DFT results

- BN in F-43m, C on N's site next to a vacancy of N, in its lowest form at each charge: r2SCAN meta-GGA (remark: not checked against measurements) lowest principal elastic dipole moment at charge 0 (positive sign: defect expands the lattice) 0.4 eV, P2 (q = 0), elastic dipole tensor eigenvalue with P1 ≤ P2 ≤ P3 (positive for expansion) 1.5 eV, largest principal value of the elastic dipole tensor in charge state 0 (positive for lattice expansion) 4.7 eV
- 4H-CSi, substitutional Hg on the Si site, lowest formation energy configuration for each q: DD-r²SCAN (remark: not checked against measurements) algebraically smallest eigenvalue of Pij, the elastic dipole tensor, in the -2 charge state with EF at the valence-band edge (positive if the crystal expands) 15.1 eV, intermediate principal value of the elastic dipole tensor (positive = expansive) for charge state -2, Fermi level at the VBM 15.1 eV, P1 in the -2 charge state for EF = Ev (elastic dipole principal values ordered P1 ≥ P2 ≥ P3, positive for dilatation of the crystal) 24.0 eV
- beta-Ga2O3 in C2/m, interstitial Fe, in the lowest form on its migration path: HSE06 hybrid DFT (remark: a rival form or path lies close; the supercell may bias an open shell's anisotropy; not checked against measurements) algebraically smallest eigenvalue of Pij, the elastic dipole tensor, in the +2 charge state with EF at the valence-band edge (positive if the crystal expands) 11.5 eV, intermediate principal value of the elastic dipole tensor (positive = expansive) for charge state +2, Fermi level at the VBM 19.6 eV, P1 in the +2 charge state for EF = Ev (elastic dipole principal values ordered P1 ≥ P2 ≥ P3, positive for dilatation of the crystal) 24.2 eV
- HfZrO4 in Pc, Ga on Hf's site next to a vacancy of O, an ordered alloy, in its lowest form at each charge: r2SCAN meta-GGA (remark: the supercell may bias an open shell's anisotropy; not checked against measurements) algebraically smallest eigenvalue of Pij, the elastic dipole tensor, in the +2 charge state with EF at the valence-band edge (positive if the crystal expands) -8.5 eV, intermediate principal value of the elastic dipole tensor (positive = expansive) for charge state +2, Fermi level at the VBM -3.0 eV, P1 in the +2 charge state for EF = Ev (elastic dipole principal values ordered P1 ≥ P2 ≥ P3, positive for dilatation of the crystal) -0.6 eV
- HfO2 in Pca21, no. 29, complex of an O interstitial and an O interstitial, lowest formation energy configuration for each q: HSE06 hybrid DFT (remark: not checked against measurements) algebraically smallest eigenvalue of Pij, the elastic dipole tensor, in the +2 charge state with EF at the valence-band edge (positive if the crystal expands) 13.7 eV, intermediate principal value of the elastic dipole tensor (positive = expansive) for charge state +2, Fermi level at the VBM 23.6 eV, P1 in the +2 charge state for EF = Ev (elastic dipole principal values ordered P1 ≥ P2 ≥ P3, positive for dilatation of the crystal) 36.1 eV
- bixbyite In2O3 in Ia-3, no. 206, substitutional Fe on the In site, lowest formation energy configuration for each q: DD-r²SCAN (remark: the supercell may bias an open shell's anisotropy; not checked against measurements) algebraically smallest eigenvalue of Pij, the elastic dipole tensor, in the +1 charge state with EF at the valence-band edge (positive if the crystal expands) -12.5 eV, intermediate principal value of the elastic dipole tensor (positive = expansive) for charge state +1, Fermi level at the VBM -8.9 eV, P1 in the +1 charge state for EF = Ev (elastic dipole principal values ordered P1 ≥ P2 ≥ P3, positive for dilatation of the crystal) -4.8 eV
- diamond cubic Si in Fd-3m, no. 227, Au substitutional, lowest formation energy configuration for each q: HSE06 hybrid DFT (remark: the spin is unsure) algebraically smallest eigenvalue of Pij, the elastic dipole tensor, in the -1 charge state with EF at the valence-band edge (positive if the crystal expands) -7.9 eV, intermediate principal value of the elastic dipole tensor (positive = expansive) for charge state -1, Fermi level at the VBM 5.9 eV, P1 in the -1 charge state for EF = Ev (elastic dipole principal values ordered P1 ≥ P2 ≥ P3, positive for dilatation of the crystal) 5.9 eV
- wurtzite GaN, complex of a N-site vacancy and substitutional B on the Ga site, lowest formation energy configuration for each q: r2SCAN meta-GGA (remark: not checked against measurements) algebraically smallest eigenvalue of Pij, the elastic dipole tensor, in the +3 charge state with EF at the valence-band edge (positive if the crystal expands) -8.5 eV, intermediate principal value of the elastic dipole tensor (positive = expansive) for charge state +3, Fermi level at the VBM 1.7 eV, P1 in the +3 charge state for EF = Ev (elastic dipole principal values ordered P1 ≥ P2 ≥ P3, positive for dilatation of the crystal) 11.2 eV
- alpha-quartz SiO2 in P3221, As on Si's site next to interstitial O, in its lowest form at each charge: HSE06 hybrid DFT (remark: the supercell may bias an open shell's anisotropy; not checked against measurements) lowest principal elastic dipole moment at charge 0 (positive sign: defect expands the lattice) 0.6 eV, P2 (q = 0), elastic dipole tensor eigenvalue with P1 ≤ P2 ≤ P3 (positive for expansion) 3.1 eV, largest principal value of the elastic dipole tensor in charge state 0 (positive for lattice expansion) 4.0 eV
- corundum (Al2O3), complex of substitutional F on the O site and substitutional F on the O site, lowest formation energy configuration for each q: HSE06 hybrid DFT (remark: the pair may not be bound; not checked against measurements) algebraically smallest eigenvalue of Pij, the elastic dipole tensor, in the +2 charge state with EF at the valence-band edge (positive if the crystal expands) -0.6 eV, intermediate principal value of the elastic dipole tensor (positive = expansive) for charge state +2, Fermi level at the VBM 2.3 eV, P1 in the +2 charge state for EF = Ev (elastic dipole principal values ordered P1 ≥ P2 ≥ P3, positive for dilatation of the crystal) 17.8 eV
- w-AlN, substitutional Cl on the N site, lowest formation energy configuration for each q: r2SCAN meta-GGA (remark: not checked against measurements) algebraically smallest eigenvalue of Pij, the elastic dipole tensor, in the +2 charge state with EF at the valence-band edge (positive if the crystal expands) 10.5 eV, intermediate principal value of the elastic dipole tensor (positive = expansive) for charge state +2, Fermi level at the VBM 10.5 eV, P1 in the +2 charge state for EF = Ev (elastic dipole principal values ordered P1 ≥ P2 ≥ P3, positive for dilatation of the crystal) 25.1 eV
- monoclinic ZrO2 in P21/c, Cu on Zr's site, in its lowest form at each charge: r2SCAN meta-GGA (remark: the supercell may bias an open shell's anisotropy; not checked against measurements) algebraically smallest eigenvalue of Pij, the elastic dipole tensor, in the -2 charge state with EF at the valence-band edge (positive if the crystal expands) -2.2 eV, intermediate principal value of the elastic dipole tensor (positive = expansive) for charge state -2, Fermi level at the VBM 2.4 eV, P1 in the -2 charge state for EF = Ev (elastic dipole principal values ordered P1 ≥ P2 ≥ P3, positive for dilatation of the crystal) 6.6 eV
- hexagonal La2O3 in P-3m1, N on O's site next to N on O's site, in its lowest form at each charge: r2SCAN meta-GGA (remark: the supercell may bias an open shell's anisotropy; not checked against measurements) algebraically smallest eigenvalue of Pij, the elastic dipole tensor, in the +2 charge state with EF at the valence-band edge (positive if the crystal expands) 9.7 eV, intermediate principal value of the elastic dipole tensor (positive = expansive) for charge state +2, Fermi level at the VBM 11.9 eV, P1 in the +2 charge state for EF = Ev (elastic dipole principal values ordered P1 ≥ P2 ≥ P3, positive for dilatation of the crystal) 12.9 eV
- wurtzite OZn in P63mc, no. 186, complex of a Zn-site vacancy and substitutional Li on the Zn site, lowest formation energy configuration for each q: HSE06 hybrid DFT (remark: not checked against measurements) algebraically smallest eigenvalue of Pij, the elastic dipole tensor, in the -1 charge state with EF at the valence-band edge (positive if the crystal expands) 0.6 eV, intermediate principal value of the elastic dipole tensor (positive = expansive) for charge state -1, Fermi level at the VBM 1.0 eV, P1 in the -1 charge state for EF = Ev (elastic dipole principal values ordered P1 ≥ P2 ≥ P3, positive for dilatation of the crystal) 1.6 eV
- InGaZnO4 in P2/m, Hf on In's site next to Zn on Ga's site, with its cations ordered, in its lowest form at each charge: HSE06 hybrid DFT (remark: not checked against measurements) lowest principal elastic dipole moment at charge 0 (positive sign: defect expands the lattice) 1.1 eV, P2 (q = 0), elastic dipole tensor eigenvalue with P1 ≤ P2 ≤ P3 (positive for expansion) 2.1 eV, largest principal value of the elastic dipole tensor in charge state 0 (positive for lattice expansion) 2.9 eV
- C in Fd-3m, S on C's site, in its lowest form at each charge: r2SCAN meta-GGA lowest principal elastic dipole moment at charge 0 (positive sign: defect expands the lattice) -1.2 eV, P2 (q = 0), elastic dipole tensor eigenvalue with P1 ≤ P2 ≤ P3 (positive for expansion) 14.7 eV, largest principal value of the elastic dipole tensor in charge state 0 (positive for lattice expansion) 59.1 eV
- alpha-Ge, F interstitial, lowest formation energy configuration for each q: r2SCAN meta-GGA algebraically smallest eigenvalue of Pij, the elastic dipole tensor, in the +1 charge state with EF at the valence-band edge (positive if the crystal expands) 4.6 eV, intermediate principal value of the elastic dipole tensor (positive = expansive) for charge state +1, Fermi level at the VBM 4.7 eV, P1 in the +1 charge state for EF = Ev (elastic dipole principal values ordered P1 ≥ P2 ≥ P3, positive for dilatation of the crystal) 15.5 eV